Crystal & Symmetry & System & Theory & Remark & Result & experiment \\
\hline
MoTa (010) & Cmmm, no. 65 & 9.2 Å film & PBEsol & - & mean distance to the nearest neighbour 2.711 Å; distance between the film's outermost nuclei 6.924 Å; shortest distance between two atoms 2.686 Å & - \\
SnGeO4 & Pmn21 & Bi substituting for Sn, 1 in 4 & rev-vdW-DF2 & doubtful & net spin moment of the cell 0.124 μB; largest spin moment on one atom 0.027 μB & - \\
cinnabar-type mercuric oxide & - & under -0.75% of biaxial strain in the (0001) plane & HSE06@PBE & - & theoretical widest gap near the Fermi level 2.189 eV; theoretical gap between filled and empty levels 2.189 eV & unstrained HgO (Pnma): band gap 2.2 eV \\
AlGaN2 (11-20) & P3m1, no. 156 & 4.7 Å film & PBE+D3(BJ) & - & theoretical smallest direct gap 1.650 eV & - \\